DFT results

Calculations on an In atom (neighbours O at 2.06, 2.12, 2.13, 2.24, 2.27 and 2.60 Å; nearest metal Ga at 3.11 Å; 4.0 Å from the defect) at an O vacancy holding one H (charge 0; as H on metal; the missing O was bonded to 2 Ga and 1 Zn; nearest metals Ga at 1.8 Å, Ga at 2.0 Å, Zn at 2.3 Å, In at 3.4 Å and In at 3.9 Å) in low-density a-InGaZnO₄ (ρ = 5.24 g/cm³) with HSE06 on r2SCAN geometries (remark: not checked against measurements; a learned potential made the glass; it may ionize in a larger cell; this method's Ga and In couplings were 30 to 70% too small in two measured radicals; the isotropic part lacks core polarization; this form is never the stable one in HSE06) yield an isotropic hyperfine parameter a for In-115 of 74.5 MHz, a principal ¹¹⁵In hyperfine coupling constant of least magnitude of 73.5 MHz, a second-strongest principal hyperfine coupling to the indium-115 nucleus of 73.7 MHz and a ¹¹⁵In HFCC (largest-magnitude principal component) of 76.4 MHz.

With PW6B95-D3(BJ)//ωB97X-D3(BJ), we obtain for the reactant complex of the gas-phase reaction Hf(CH3)2Cp2 + Si(OH)2(OSiH3)2 → Hf(OSi(OH)(OSiH3)2)(CH3)2Cp + CpH (singlet; second reactant: a molecular model of a geminal silanol; surface modeled: silica) (remark: not checked against measurements) an enthalpy relative to the separated reactants at 298 K of -30.4 kJ/mol.

With DFT-r2SCAN, we obtain for Pt on Si's site in 4H-SiC in P63mc (4H polytype, hexagonal (h) Si site, charge +2) a Pt-C bond length (3 nearest C atoms) of 2.00 Å, a k_stretch(Pt–C) for the 3 nearest C atoms of 9.2 eV/Å², a distance between Pt and its 4th closest C neighbour of 2.03 Å and a bond-stretching force constant k between Pt and its 4th closest C atom of 8.6 eV/Å².

With PBEsol on r2SCAN geometries, we obtain for Na migration by the vacancy mechanism in NiAl in Pm-3m (on Al's site, paired with a vacancy of Al) (remark: not checked against measurements; an upper bound; activation energies built on it missed their lab check) a migration barrier in all three dimensions of 2.17 eV and a peak energy of the highest impurity–vacancy exchange step, measured from the most strongly bound impurity–vacancy pair of 1.19 eV.

With DFT-r2SCAN, we obtain for an O atom (bonded to 2 Ga and 1 Zn at 1.84 to 2.04 Å) in amorphous oxide with a metal composition of In:Ga:Zn = 1:3:2 (non-defective cell, melt-quench realization 1) (remark: such values missed their lab check; a learned potential made the glass) a ¹⁷O quadrupole coupling constant (C_Q) of -5.26 MHz and a quadrupolar asymmetry of 0.83.

Calculations on W on Zr's site in HfZrO4 in P-1 (an ordered alloy) with DFT-r2SCAN (remark: this charge state isn't settled) yield a QTAIM charge of the W atom with the defect in the -2 charge state of 1.85 e.

With DFT-r2SCAN, we obtain for Ir (iridium) in Fm3̄m, No. 225 (tensile loading in the [111] direction, uniaxial stress state) (remark: this method missed its lab check; in r2SCAN an instability sets in before the peak) an ideal tensile strength σ_ideal at the first Cauchy stress maximum of 50.3 GPa and a σ_ideal/E of 0.075.

Calculations on the reaction [C2H3O2]* + Mo(CO)6 → [C2H3O2]Mo(CO)5* + CO at a full inhibitor layer of acetic acid (bound by AcOH + NH2* → C2H3O2* + NH3; 4.3 per nm²), less one molecule per cell, on NH₂/NH-terminated amorphous Si₃N₄ (4.3 NH₂/nm², 4.3 NH/nm²) (in-plane cell area 1.16 nm², pressure of the gas 10 Pa) with transition-state theory on ωB97M-V//r2SCAN+rVV10 (remark: not checked against measurements; its edge-sharing tetrahedra may be unusually reactive; one patch of a glass that a learned potential made; the slab has a lower form; with estimated vibrations) yield an Arrhenius Ea of the reaction from the adsorbed state at 250 °C of 1.21 eV, a log10 of the rate constant from the adsorbed state in s⁻¹ at 250 °C of 1.2, a decadic logarithm of the reverse reaction rate constant, k in s⁻¹, at 250 °C of 6.4 and a log10 of the reaction probability per surface collision at 250 °C of -9.9.

Calculations on Cl_Si substitutional defect at the coincidence-site interface of B20-type CoSi(001) and Ti-terminated TiN(111) (A = 1.15 nm² per solute, coincidence lattice of 6:15 surface meshes, azimuthal rotation 0°, TiN strained by 1.5% and -2.4%) with RPBE (remark: not checked against measurements; an idealized interface, with no sites tried inside the TiN; the interface was relaxed in a higher electronic state) yield a segregation energy at the most stable site, relative to a substitutional site in bulk CoSi (negative = favorable segregation) of -2.30 eV.

With rev-vdW-DF2, we obtain for the CH₃C(CH₃)OH adsorbate on Co(0001) a d(C_ads–Co_surf), shortest of 2.02 Å, a d(O_ads–Co_surf), shortest of 2.10 Å, an adsorbate C–C bond length of 1.52 Å and an intra-adsorbate C–O bond length of 1.49 Å.

Calculations on gaseous Ti(HCOO)F3 with ωB97X-D3(BJ) yield a dipole moment μ of 2.82 D.

With r2SCAN-D4/SMD//B3LYP-D4, we obtain for the reaction of SiH₂(GeH₃)–GeH₃ (model compound for SiGe) with HF and the H₃O⁺ ion that cleaves the Si–Ge linkage in water (1 M pre-complexed etchant, +3 explicit H2O, direct reaction, no adduct formed) (remark: this method missed its lab check; the change with temperature is unreliable; ωB97M-V's barriers for Ge and SiGe are far above those from measured etch rates) a log₁₀(k_TST/s⁻¹) per bond (80 °C, [preassociated etchant] = 1 M) of -7.4.